Calculated properties

tetragonal AlScGeH [P4/nmm] | r2SCAN | mass density: 4.33 g/cm3 | energy above the convex hull of competing phases: 133 meV/atom | atomization energy per atom: 3.85 eV atom⁻¹ | total DOS at the Fermi energy: 0.45 per eV per atom
orthorhombic TiOCl (titanium(III) oxychloride) [Pmmn] | r2SCAN | energy width ΔE of the transparent range above the lowest plasmon resonance: 0.38 eV | width of the energy window where the principal components of Re ε differ in sign: 1.70 eV | C* (CIE L*C*h): 62 | color coordinate L*: 69 | a* (redness/greenness): 14 | b*: 60